DFT results

K2Pu2O7 (space group C2/c) by HSE06 hybrid DFT → calculated band gap Eg 2.0 eV
VWMo6 (space group P4/mmm) by r2SCAN meta-GGA → principal EFG component Vzz at the V site 0.08 ×10²¹ V/m², quadrupole asymmetry parameter for vanadium 0.00, abs(CQ) for V 0.095 MHz, max. NQR freq. (V) 0.020 MHz, principal EFG component Vzz at the W site -0.78 ×10²¹ V/m², quadrupole asymmetry parameter for tungsten 0.00